ordered Sn₁.₅Si₁.₅N₄ (C2, #5), [001] axis strained by +1.5%, remaining dimensions unchanged by r²SCAN (remark: doubtful) => direction-averaged hole mass mh (harmonic mean) 1.585 m₀
Sn₄AuNi (P4/mmm, #123) by LDA (remark: doubtful: it includes the strain energy of another functional's geometry) => formation energy per atom -0.2 eV/atom
Hf₂Ti₃Cr₂N₇ (R3m, #160) by r²SCAN => cell parameter a 3.061 Å, unit-cell edge length c 51.45 Å, theoretical density 8.386 g/cm3, average nearest-neighbour interatomic distance 2.134 Å
Al₂CuNi (P4/mmm, #123), (001) plane strained biaxially by +1% by HSE06 => average DOS within approximately ±0.2 eV of the Fermi level 0.172 states/eV per atom, mean magnitude of the group velocity on the Fermi surface 13.22 10⁵ m/s, E_strain 1.340 meV atom⁻¹, ⟨σ∥⟩ (tension positive) 2.381 GPa
GdCsTe₂ (P6₃/mmc, #194) by PBEsol => direction-averaged hole mass mh (harmonic mean) 0.374 m₀, largest atomic spin magnetic moment 6.769 Bohr magnetons
ordered Sn₀.₂Ge₀.₈Se (C2/m, #12) by r²SCAN => computed band gap Eg 0.0 eV
TaPt (Pmma) by HSE06 => minimum optical phonon frequency ω_min at the Γ point (imaginary modes negative) 49.00 cm^-1
V₆K₂O₁₃ (C2/m, #12) by r²SCAN => computed band gap on the k-point mesh, which may exceed the true gap (0 if below 0.1 eV) 0.36 eV